Simulation summary

interstitial H near the interface of SiO2 on the polar faces of 4H-SiC (model 3), 4.7 Å into the 4H-SiC from interface 2, the C face, (000-1), of 4H-SiC against SiO2, bonded to 1 C at charge +1, bonded to 3 Si at charge -1 | DFT-HSE06 (remark: one site in one model; shallow levels aren't counted) | stable charge state at the VBM of 4H-SiC 1 e | equilibrium defect charge with E$_F$ aligned to the bottom of the conduction band of 4H-SiC -1 e